Calculated properties

DFT (r2SCAN) predicts that the (11-1) surface of TmTaO4 (P2/c) (ending in O over 2 O) has an outer atoms move out from slab middle (O) of 0.11 Å.

DFT (r2SCAN) gives Sr₂PtSbO₆ (20-1) (C2/m) (half a layer of O termination above half a layer of Sb, half a layer of O and Sr) an outer atoms move out from slab middle (O) of 0.05 Å.

DFT (r2SCAN) gives HfIn (101) (P4/mmm) (HfIn termination above HfIn) an outer atoms move out from slab middle (Hf) of -0.10 Å and an outer atoms move out from slab middle (In) of 0.17 Å.

DFT (r2SCAN) gives the (001) surface of Cu2InGaSe4 (I-42m) (ending in half a plane of Cu over 2 Se) an outer atoms move out from slab middle (Cu) of -1.15 Å.